First-principles data

With r2SCAN, we obtain for a Ga atom (bonded to 5 O; 3.67 Å from the defect) at an O vacancy holding one H (charge -1; as H on metal; the missing O was bonded to 3 In and 1 Zn; nearest metals In at 2.1 Å, Zn at 2.3 Å, In at 2.5 Å, In at 2.8 Å and Ga at 3.0 Å) in amorphous InGaZnO$_{4}$ (a-InGaZnO$_{4}$) (remark: not checked against measurements; a learned potential made the glass; it may ionize in a larger cell; metals trap two of the electrons, and in HSE06 such forms are almost never as stable as charge +1; includes a lasting rearrangement of the glass; without the cell's charged background, about 0.2 eV higher per unit of positive charge; with the core hole its sign may differ) a Ga 1s binding energy shift in the initial-state approximation, relative to the Ga mean in the pristine film of 0.32 eV and an initial-state Ga 1s core-level binding energy shift relative to the same atom in the defect-free structure of 0.21 eV.

With r2SCAN, we obtain for a Ga atom (bonded to 5 O; 3.88 Å from the defect) at interstitial H (charge +1; as a hydroxyl; nearest metals Ga at 2.4 Å, Ga at 2.5 Å, Ga at 2.6 Å, Ga at 2.7 Å and Ga at 3.2 Å) in amorphous Ga2O3 (remark: not checked against measurements; a learned potential made the glass; without the cell's charged background, about 0.2 eV higher per unit of positive charge; with the core hole its sign may differ) a Ga 1s binding energy shift in the initial-state approximation, relative to the Ga mean in the pristine film of 0.11 eV and an initial-state Ga 1s core-level binding energy shift relative to the same atom in the defect-free structure of 0.12 eV.

With r2SCAN, we obtain for a Ga atom (bonded to 4 O; 3.61 Å from the defect) at interstitial H (charge +1; as a hydroxyl; nearest metals Ga at 2.3 Å, Zn at 2.4 Å, Ga at 3.3 Å, Zn at 3.3 Å and Zn at 3.4 Å) in a-In–Ga–Zn–O with cation ratio In:Ga:Zn = 1:3:2 (remark: not checked against measurements; a learned potential made the glass; without the cell's charged background, about 0.2 eV higher per unit of positive charge; with the core hole its sign may differ) a Ga 1s binding energy shift in the initial-state approximation, relative to the Ga mean in the pristine film of -0.04 eV and an initial-state Ga 1s core-level binding energy shift relative to the same atom in the defect-free structure of 0.09 eV.

Calculations on a Ga atom (bonded to 4 O; 3.76 Å from the defect) at an O vacancy holding one H (charge +1; as H on metal; the missing O was bonded to 1 In, 1 Ga and 2 Zn; nearest metals Zn at 1.9 Å, Zn at 1.9 Å, In at 2.3 Å, Ga at 2.9 Å and Ga at 3.6 Å) in a-In–Ga–Zn–O with cation ratio In:Ga:Zn = 1:1:2 with r2SCAN (remark: not checked against measurements; a learned potential made the glass; without the cell's charged background, about 0.2 eV higher per unit of positive charge; with the core hole its sign may differ) yield a Ga 1s binding energy shift in the initial-state approximation, relative to the Ga mean in the pristine film of -0.13 eV and an initial-state Ga 1s core-level binding energy shift relative to the same atom in the defect-free structure of -0.05 eV.